a free-standing (111) film of 5 cation layers cut from brookite (Pbca) TiO2, indexed on a 9.2 × 5.4 × 5.1 Å cell, bare
functional: PBEsol on r2SCAN+rVV10 geometries
remark: not checked against measurements; these methods wrongly put other TiO2 phases below rutile
total energy referenced to the bulk rutile structure (space group P42/mnm): 164.2 meV per cation
bulk transformation energy from rutile (P42/mnm) to the polymorph from which the slab was cut: -41.9 meV per cation